Calculated properties

1. orthorhombic Hf0.5Zr0.5O2 between TiN(111) electrodes, Ti atom (bonded to 2 O at 1.97 to 2.16 Å, 2 N at 1.99 to 2.05 Å and 1 F at 2.22 Å; bonded to the added F; in the electrode's outer plane that the polarization points towards) at F on O's site (1.1 Å outside the electrode's outer plane that the polarization points towards) in a stack: r2SCAN ΔSCF (remark: atoms' shifts narrowly missed their lab check; one small model of the interface; includes a wider rearrangement of the stack; atoms move off their sites; the stack's own moments are left out) core-level Ti 2p binding-energy shift (relative to the same atom without the defect) -0.39 eV
2. amorphous HfO2 between TiN(001) electrodes, Ti atom (bonded to 5 N at 2.01 to 2.16 Å; 2.2 Å from the defect's centre; in the electrode's outer plane) at an O vacancy (2.2 Å into the amorphous HfO2 from the electrode's outer plane) in a stack: r2SCAN ΔSCF (remark: atoms' shifts narrowly missed their lab check; one small model of the interface; the stack has a lower, rebuilt form; includes a wider rearrangement of the stack; atoms move off their sites) core-level Ti 2p binding-energy shift (relative to the same atom without the defect) -0.12 eV
3. 4H-carborundum, P_{C}–Ti_{Si} center, 4H polytype, charge +1, on the C site with 4 Si at 1.89 Å and the Si site with 4 C at 1.88 to 1.89 Å, atom: Ti with 4 C at 1.98 to 2.31 Å, 1 P at 2.39 Å and 3 Si at 2.64 Å, part of the defect: r2SCAN ΔSCF (remark: such values missed their lab check, which had only other elements) core-level Ti 2p binding-energy shift (relative to Ti on Si's site at charge 0) 0.04 eV, initial-state part of the Ti 2p shift (relative to Ti on Si's site at charge 0) 0.10 eV, final-state (screening) part of the Ti 2p shift (relative to Ti on Si's site at charge 0) -0.06 eV
4. baddeleyite-type hafnium(IV) oxide, Mg_{Hf}–Ti_{Hf} center, charge -2, atom: Ti with 7 O at 1.80 to 2.37 Å, part of the defect: HSE06 ΔSCF on r2SCAN geometries (remark: such values missed their lab check, which had only other elements) core-level Ti 2p binding-energy shift (relative to Ti on Hf's site at charge 0) -0.65 eV